At the r²SCAN level, gold-197 Mössbauer spectra of Pd5AgAu2 [Pbam] shows a nuclear quadrupole splitting of Au of -0.20 mm/s, a main component Vzz of the EFG tensor at Au of -1.88 ×10²¹ V/m² and an asymmetry parameter η of the Au EFG tensor of 0.40.